{"formula": "Co4NiAl3", "sg": "P4mm", "xc": "WC", "remark": "doubtful: it includes the strain energy of another functional's geometry", "formation energy [eV per atom]": -0.27}
{"formula": "PdBaSb2", "sg": "Cmcm, orthorhombic", "xc": "r²SCAN+SOC", "remark": "doubtful: it includes the strain energy of another functional's geometry", "formation energy [eV per atom]": -0.91}
{"formula": "GaAlO3", "sg": "C2/c, monoclinic", "xc": "SCAN+rVV10", "remark": "doubtful: it includes the strain energy of another functional's geometry", "formation energy [eV per atom]": -2.80}
{"formula": "CsUAuTe3", "sg": "Cmcm", "xc": "PET-OMat-S (machine-learned potential)", "formation energy [eV per atom]": -0.76}